With DFT-PBE, we obtain for a (001)-oriented slab of Ni2Cu3 (about 13 Å thick ({110} on the underlying cubic axes), with Ir for the outermost Ni) a density of states N(E) averaged over approximately EF ± 0.2 eV of 1.006 states/eV per atom. With DFT-PBE, we obtain for the ordered Hf0.5Ti0.5Si2(010) surface (Amm2) (7.2 Å film) a density of states N(E) averaged over approximately EF ± 0.2 eV of 0.713 states/eV per atom. Calculations on a (110)-oriented slab of tantalum (about 14 Å thick, with Ti for the outermost Ta) with DFT (r2SCAN) yield a density of states N(E) averaged over approximately EF ± 0.2 eV of 1.194 states/eV per atom, a spin polarization P close to the Fermi level of 15.64 % and a maximum atom-resolved spin moment of 1.104 Bohr magnetons. Calculations on CrFeAs2 (Pmc21) with DFT-PBEsol (remark: doubtful) yield a density of states N(E) averaged over approximately EF ± 0.2 eV of 0.576 states/eV per atom and a spin polarization P close to the Fermi level of -37.66 %. With DFT-PBE, we obtain for the L12 Cu3Au(111) surface (Pm-3m) (4.4 Å film) (remark: doubtful) a density of states N(E) averaged over approximately EF ± 0.2 eV of 0.324 states/eV per atom. With rev-vdW-DF2, we obtain for the TiWSi4(110) surface (F222) (6.1 Å film) a density of states N(E) averaged over approximately EF ± 0.2 eV of 0.631 states/eV per atom. With DFT-PBE, we obtain for the W3Ge2Si4(010) surface (C2/m) (6.9 Å film) a density of states N(E) averaged over approximately EF ± 0.2 eV of 0.673 states/eV per atom. Calculations on the AgAl(11-20) surface (R-3m) (10.4 Å film) with DFT (LDA) yield a density of states N(E) averaged over approximately EF ± 0.2 eV of 0.397 states/eV per atom. Calculations on the eta-AuSn4(001) surface (Ccce) (9.8 Å film) with DFT-PBEsol yield a density of states N(E) averaged over approximately EF ± 0.2 eV of 0.451 states/eV per atom. With DFT (LDA), we obtain for the (001) surface of Mg2LaNi (Cmcm) (12.4 Å film) a density of states N(E) averaged over approximately EF ± 0.2 eV of 0.555 states/eV per atom. With DFT-PBE, we obtain for the orthorhombic TiNiSi(100) surface (12.2 Å film) a density of states N(E) averaged over approximately EF ± 0.2 eV of 0.569 states/eV per atom. With DFT (LDA), we obtain for a sheet of Bi2Te3-type In2Te3 (R-3m) (1 layer) a density of states N(E) averaged over approximately EF ± 0.2 eV of 0.430 states/eV per atom. With PW91, we obtain for the rock-salt zirconium nitride(110) surface (Fm-3m) (9.7 Å film) a density of states N(E) averaged over approximately EF ± 0.2 eV of 0.357 states/eV per atom. Calculations on the CoCuSi2(010) surface (Pmc2_1) (17.0 Å film) with DFT-PBEsol yield a density of states N(E) averaged over approximately EF ± 0.2 eV of 0.428 states/eV per atom. Calculations on TiAl2 (Cmmm) with DFT-PBE yield a density of states N(E) averaged over approximately EF ± 0.2 eV of 0.427 states/eV per atom. Calculations on Si2CGe (Pmn2_1) with DFT-PBE yield a density of states N(E) averaged over approximately EF ± 0.2 eV of 0.032 states/eV per atom. Calculations on the Hf2TiN3(001) surface (I4/mmm) (13.5 Å film) with DFT-PBEsol yield a density of states N(E) averaged over approximately EF ± 0.2 eV of 0.361 states/eV per atom. With DFT-PBEsol, we obtain for PtNi2 (P2/m) a density of states N(E) averaged over approximately EF ± 0.2 eV of 1.616 states/eV per atom, a spin polarization P close to the Fermi level of -59.33 % and a maximum atom-resolved spin moment of 0.745 Bohr magnetons. Calculations on the LaNiSi(100) surface (I4_1md) (10.5 Å film) with RPBE yield a density of states N(E) averaged over approximately EF ± 0.2 eV of 0.774 states/eV per atom. Calculations on the MoIr3(111) surface (Pm-3m) (6.7 Å film) with DFT-PBE yield a density of states N(E) averaged over approximately EF ± 0.2 eV of 0.672 states/eV per atom. Calculations on the hafnium digermanide(001) surface (Cmcm) (3.8 Å film) with DFT-PBE yield a density of states N(E) averaged over approximately EF ± 0.2 eV of 0.646 states/eV per atom. Calculations on the (11-20) surface of η-Hf3N2 (R-3m) (6.4 Å film) with DFT-PBE yield a density of states N(E) averaged over approximately EF ± 0.2 eV of 0.716 states/eV per atom. With DFT-PBE, we obtain for distrontium cuprate (Immm) a density of states N(E) averaged over approximately EF ± 0.2 eV of 0.114 states/eV per atom. Calculations on ZrTiN2 (P-6m2) with DFT-PBE yield a density of states N(E) averaged over approximately EF ± 0.2 eV of 0.292 states/eV per atom. With SCAN, we obtain for the Co2HfSi2(100) surface (I4/mmm) (5.5 Å film) a density of states N(E) averaged over approximately EF ± 0.2 eV of 0.901 states/eV per atom. Calculations on the CoCu5(001) surface (P2/m) (6.2 Å film) with RPBE yield a density of states N(E) averaged over approximately EF ± 0.2 eV of 0.837 states/eV per atom, a spin polarization P close to the Fermi level of -55.00 % and a maximum atom-resolved spin moment of 1.456 Bohr magnetons. Calculations on the ordered Hf0.5Zr0.5H2(010) surface (C2/m) (3.5 Å film) with DFT (r2SCAN) yield a density of states N(E) averaged over approximately EF ± 0.2 eV of 0.405 states/eV per atom. Calculations on the (110) surface of rock-salt InN (Fm-3m) (8.2 Å film) with revPBE+D3(BJ) yield a density of states N(E) averaged over approximately EF ± 0.2 eV of 0.230 states/eV per atom. With DFT-PBE, we obtain for the (010) surface of HfPtSi2 (Pmn21) (22.8 Å film) a density of states N(E) averaged over approximately EF ± 0.2 eV of 0.362 states/eV per atom. With DFT (LDA), we obtain for the (001) surface of Ni2GeSi (P21/m) (5.7 Å film) a density of states N(E) averaged over approximately EF ± 0.2 eV of 0.485 states/eV per atom. With DFT-PBE, we obtain for the TaNbAsP(100) surface (Imm2) (11.8 Å film) a density of states N(E) averaged over approximately EF ± 0.2 eV of 0.452 states/eV per atom. With DFT-PBE, we obtain for the Ni2Cu5(100) surface (C2/m) (7.9 Å film) (remark: doubtful) a density of states N(E) averaged over approximately EF ± 0.2 eV of 0.715 states/eV per atom.